Task: estimate the DFT-HSE06 result for ZnTiNb2O8 [P2, monoclinic].
Answer: calculated minimum direct band gap 4.20 eV and calculated Eg^SOC 4.13 eV

Task: estimate the DFT-HSE06 result for Mg3Sc2UN6 [C2/m, monoclinic].
Answer: calculated minimum direct band gap 2.73 eV, calculated Eg^SOC 2.63 eV and calculated minimum vertical band gap in the presence of SOC 2.63 eV

Task: estimate the r2SCAN+U+rVV10 result for RbAgCoBr5 [C2/c, monoclinic].
Answer: calculated minimum direct band gap 0.19 eV

Task: estimate the DFT-HSE06 result for LiMn(HPO4)2 [P2_12_12, orthorhombic].
Answer: calculated minimum direct band gap 3.20 eV

Task: estimate the DFT-HSE06 result for Tl2PbNb2O7 [C2/m, monoclinic].
Answer: calculated minimum direct band gap 3.42 eV, calculated Eg^SOC 2.48 eV and calculated minimum vertical band gap in the presence of SOC 3.40 eV

Task: estimate the DFT-HSE06 result for Ba2CaSb2 [P2_1/c, monoclinic].
Answer: calculated minimum direct band gap 1.93 eV, calculated Eg^SOC 1.83 eV and calculated minimum vertical band gap in the presence of SOC 1.87 eV

Q: What does DFT-HSE06 give for Ti2Se3 [C2/c, monoclinic]?
A: The calculated minimum direct band gap is 1.17 eV.

Task: estimate the DFT-HSE06 result for K2Mg(SeO3)2 [R-3m, rhombohedral].
Answer: calculated minimum direct band gap 6.10 eV and calculated Eg^SOC 6.08 eV

Q: What does DFT-HSE06 give for half-Heusler LuNiBi?
A: The calculated minimum direct band gap is 0.74 eV, the calculated Eg^SOC is 0.08 eV and the calculated minimum vertical band gap in the presence of SOC is 0.67 eV.

Q: What does DFT-HSE06 give for Na2V3F8 [C2/m, monoclinic]?
A: The calculated minimum direct band gap is 3.50 eV.

Q: What does r2SCAN+rVV10 give for TlCaGeCl5 [C2/c, monoclinic]?
A: The calculated minimum direct band gap is 3.90 eV and the calculated Eg^SOC is 3.69 eV.

Task: estimate the DFT-HSE06 result for EuMg5Bi2Sb2 [P-3m1, trigonal].
Answer: calculated minimum direct band gap 0.92 eV

Task: estimate the DFT-HSE06 result for Na2Mn3PuS6 [C2/m, monoclinic].
Answer: calculated minimum direct band gap 1.17 eV

Task: estimate the DFT-HSE06 result for AgBrF5 [P-1, triclinic].
Answer: calculated minimum direct band gap 2.54 eV

Task: estimate the DFT-HSE06 result for HfTiNi2Sn2 [Pm].
Answer: calculated minimum direct band gap 0.53 eV, calculated Eg^SOC 0.51 eV and calculated minimum vertical band gap in the presence of SOC 0.51 eV

Task: estimate the DFT-HSE06 result for Sr2HoCu2GaO7 [Ima2, orthorhombic] (remark: 4f levels left out).
Answer: calculated minimum direct band gap 3.53 eV